HSE06 (partly with r2SCAN force constants) + T-matrix and Boltzmann transport run on zinc-blende BP [No. 216], interstitial carbon atom, uncharged defects, concentration 1×10^20 cm^-3 (remark: the same calculation in r2SCAN missed its lab check; from a small supercell, whose images affect the defect strongly) finished: 300 K lattice thermal conductivity with phonon MFPs boundary-limited to 20 nm = 26.2 W/(m·K), 300 K lattice thermal conductivity with phonon MFPs boundary-limited to 100 nm = 54.4 W/(m·K), 300 K lattice thermal conductivity with phonon MFPs boundary-limited to 1000 nm = 83.0 W/(m·K)
r2SCAN run on Pd diffusion along the Σ5 (310)[001] symmetric tilt grain boundary in fcc Rh (remark: this method missed its lab check; may depend on the cell's width) finished: energy barrier for Pd interstitial or interstitialcy migration along [001] = 0.62 eV, energy barrier for Pd interstitial or interstitialcy migration along [13̄0] = 0.69 eV
transition-state theory on r2SCAN+rVV10 run on (101)-oriented alpha-cristobalite SiO₂ with a silanol number of 4.9 OH/nm2 (all single silanols), reaction Sn-O-H* + SiH(NMe2)3 → Sn-O-SiH(NMe2)2* + HNMe2 (next cycle's ligand exchange; following O-H* + SnCl4 → O-SnCl3* + HCl and then O-SnCl3* + H2O → O-SnCl2(OH)* + HCl and then O-SnCl2(OH)* + H2O → O-SnCl(OH)2* + HCl and then O-SnCl(OH)2* + H2O → O-Sn(OH)3* + HCl; the grafted Sn is bonded to one O and one OH of the surface), periodic cell with a 1.63 nm² cross section (remark: this method missed its lab check on barriers; a lower path may exist; the barrier may be largely the molecule's release from another site; the starting surface has a lower form) finished: lg(k/s⁻¹) for passage over the barrier from the adsorbed state at 100 °C = 5.6, lg(k/s⁻¹) for passage over the barrier from the adsorbed state at 200 °C = 7.2, lg(k/s⁻¹) for passage over the barrier from the adsorbed state at 300 °C = 8.2, lg(k/s⁻¹) for passage over the barrier from the adsorbed state at 400 °C = 8.9
r2SCAN+rVV10 run on RuCpEt(CO)2 adsorbed on bare Cu(111), not dissociated, surface concentration 1.14E14 cm-2 finished: q_ads (Bader, net) = -0.26 e, work function change upon adsorption = -1.36 eV
HSE06 run on hexagonal La₂O₃ [No. 164], antimony atom occupying a lanthanum lattice site, total magnetic moment 0 μB for q = 0 and 1 μB for q = -1 (remark: one charge is never the lowest (negative U); the host also self-traps holes; such barriers missed their lab check, and real ones can be far lower) finished: E_b,p (classical, CC diagram, q = -1 before capture) = 1.65 eV
ωB97M-V/SMD//B3LYP-D4 run on aqueous Ge(OGeH₃)(OH)₂-OGeH₃ + H₃PO₄ reaction (Ge–O cleavage, GeO₂ cluster model), 3 additional explicit H₂O, etchant at 1 mol L⁻¹, associative reaction path (remark: this method missed its lab check; in ωB97M-V/SMD it lies below a neighboring minimum, so is no barrier from that side) finished: first transition-state free energy with respect to infinitely separated reactants (germanium–oxygen bond formation and hydrogen transfer, 25 °C) = 24.0 kJ/mol
DD-PBE0 on HSE06 geometries run on θ-Al₂O₃, silicon atom occupying an aluminum lattice site, charge 0, spin 1/2, on the Al site with 4 O at a mean 1.77 Å, about C1 symmetry, nucleus: O with 1 Si at 1.75 Å and 3 Al at 1.99 to 2.07 Å, 1.75 Å from the atom with the most spin (remark: this charge is never the stable one) finished: isotropic part of the ¹⁷O hyperfine tensor = -114 MHz, anisotropic part b of the ¹⁷O hyperfine interaction (A∥ = a_iso + 2b) = -9.82 MHz, ¹⁷O quadrupole coupling constant = -2.98 MHz, spin density integrated over the atom's Voronoi cell = 0.078 electrons
PBEsol ΔSCF on r2SCAN+rVV10 geometries run on hydroxylated (1̄11) face of monoclinic-phase ZrO₂ bearing 4.5 bridging OH groups per square nanometer, N atom (in C4H13HfN2O; bonded to 2 C and Hf) of the adsorbed product of the step O-Hf(NMe2)3* + H2O → O-Hf(NMe2)2(OH)* + HNMe2 (earlier: Hf(NMe2)4 binds at O-H and loses NMe2 as HNMe2), adsorbate coverage of 0.75 per nm² (remark: its lab check passed, but had no case like this; the product may have lower forms) finished: E_B(N 1s) (adsorbate-free surface E_vac = 0, calibrated to one experimental line) = 402.56 eV